DFT results

When PICl6 in P-421m, #113 is calculated with r2SCAN+D3(BJ) (remark: doubtful), the m_h* (harmonic average over directions) is 5.893 mₑ.
We ran SG4 on Ni4Sn3Bi in Cm, #8 and found that its density of states within about 0.2 eV of the Fermi energy is 0.493 states/eV per atom.
We ran GFN1-xTB (tight binding) on Pb5CdSeTe5 in P3m1, #156 and found that its C44 is 37.60 GPa, its Poisson's ratio from the Hill-averaged bulk and shear moduli is 0.357, its longitudinal wave velocity of the polycrystalline aggregate is 3.536 km/s, its polycrystalline transverse sound velocity is 1.665 km/s and its Debye temperature from elastic constants is 181.0 K.
When TaV2C2 in Immm, #71 is calculated with r²SCAN, the ρ is 8.968 g cm⁻³, the average nearest-neighbor distance is 2.047 angstrom, the length of lattice vector a is 3.012 angstrom, the b-axis length is 4.020 angstrom, the cell parameter along the c axis is 9.385 angstrom and the avg. NN distance at the Ta site (4 neighbors) is 2.177 angstrom.